{"formula": "trigonal BaBr6Ca2", "sg": "P-31m", "case": "uniaxial strain ∥ [0001]: +2.4%, transverse dimensions constant", "xc": "PET-OMat-S (machine-learned potential)", "lowest zone-center optical phonon frequency (negative if imaginary) [cm^-1]": 26.61}
{"formula": "tetragonal CaCuRuSi2", "sg": "I-4m2", "xc": "MACE-MPA-0 (machine-learned potential)", "lowest zone-center optical phonon frequency (negative if imaginary) [cm^-1]": 133.3}
{"formula": "Ti5S2Se6Te2", "sg": "P3m1", "case": "+1% biaxial strain in the (0001) plane", "xc": "r2SCAN+rVV10", "lowest zone-center optical phonon frequency (negative if imaginary) [cm^-1]": 15.77}
{"formula": "hexagonal WAs2 (tungsten diarsenide)", "sg": "P6_3/mmc", "xc": "MACE-MPA-0 (machine-learned potential)", "remark": "doubtful: it relaxed to a cell whose proportions differ from the given one's by over 8%", "lowest zone-center optical phonon frequency (negative if imaginary) [cm^-1]": 23.13}
{"formula": "monoclinic Hg2MgS6Zn3", "sg": "Cm", "case": "sheared by +4.5% between the [001] and [010] axes", "xc": "PET-OMat-S (machine-learned potential)", "lowest zone-center optical phonon frequency (negative if imaginary) [cm^-1]": 22.35}
{"formula": "rhombohedral La2LiNbO6", "sg": "R3", "xc": "DFT-PBEsol", "lowest zone-center optical phonon frequency (negative if imaginary) [cm^-1]": -37.24, "mean high-frequency relative permittivity": 5.152, "direction-averaged n(0)": 2.270, "birefringence Δn (ne − no)": -0.086}
{"formula": "trigonal CdCl2H2MgO2", "sg": "P3m1", "xc": "DFT-r2SCAN", "lowest zone-center optical phonon frequency (negative if imaginary) [cm^-1]": 38.81}
{"formula": "cubic NPtV3", "sg": "Pm-3m", "xc": "DFT (LDA)", "lowest zone-center optical phonon frequency (negative if imaginary) [cm^-1]": 152.8}
{"formula": "rhombohedral AgF6Na", "sg": "R-3m", "case": "under 1.5 GPa pressure", "xc": "DFT-r2SCAN", "lowest zone-center optical phonon frequency (negative if imaginary) [cm^-1]": -69.67}
{"formula": "monoclinic As2Ga5P3", "sg": "Cm", "xc": "GFN1-xTB (tight binding)", "lowest zone-center optical phonon frequency (negative if imaginary) [cm^-1]": 61.58}
{"formula": "triclinic HgP3SbSn2Zn", "sg": "P1", "xc": "PET-OMAD-S (machine-learned potential)", "lowest zone-center optical phonon frequency (negative if imaginary) [cm^-1]": 43.22}
{"formula": "triclinic Ga2SSeTe2Zn", "sg": "P1", "case": "-3% biaxial strain in (100), no Poisson relaxation", "xc": "DFT-PBEsol", "lowest zone-center optical phonon frequency (negative if imaginary) [cm^-1]": 65.67, "mean high-frequency relative permittivity": 9.595, "direction-averaged n(0)": 3.098}